r2SCAN+SOC gives cubic Nb$_{2}$CrMn (space group Fm$\bar{3}$m) a calculated bandgap energy of 0.0 eV.
r2SCANh predicts that orthorhombic ZnGaF$_{5}$ (space group Immm) has a calculated bandgap energy of 5.9 eV.
HSE gives trigonal Mn$_{2}$RuC$_{6}$N$_{6}$ (space group P$\bar{3}$1m) a calculated bandgap energy of 4.3 eV.
LDA gives tetragonal Pt$_{2}$SSe (space group P$\bar{4}$m2) (remark: doubtful: the gap is so narrow that the bands may be crossed or inverted) a calculated bandgap energy of 0.1 eV.
GGA-PBEsol predicts that tetragonal Cs$_{2}$CrClBr$_{5}$ (space group I4mm) (biaxial ε$_{∥}$ = +2.4%, (001) plane) has a calculated bandgap energy of 0.0 eV.
HSE06+D3 gives InSeS (space group C2/m) a calculated bandgap energy of 1.4 eV.
HSE predicts that orthorhombic CaCu$_{2}$SiSe$_{3}$Te (space group Amm2) (ordered Cm structure with 41% unlike-atom pairs) has a calculated bandgap energy of 1.9 eV.
rVV10 predicts that hexagonal Ba$_{4}$PdCuZn$_{2}$ (space group P$\bar{6}$m2) has a calculated bandgap energy of 0.0 eV.
optB88-vdW gives monoclinic TaNb$_{3}$Co$_{4}$P$_{4}$ (space group Pm) (at 6 gigapascals) a calculated bandgap energy of 0.0 eV.
LMBJ gives InI (space group Fm-3m) a calculated bandgap energy of 1.8 eV.
GGA-PBEsol predicts that a 2D sheet of Re$_{2}$S$_{2}$SeTe has a calculated bandgap energy of 0.0 eV.
vdW-DF2 gives rhombohedral Ca$_{3}$Sn$_{2}$GeF$_{18}$ (space group R32) (same cell size and shape as Sr$_{3}$Sn$_{2}$GeF$_{18}$) a calculated bandgap energy of 5.0 eV.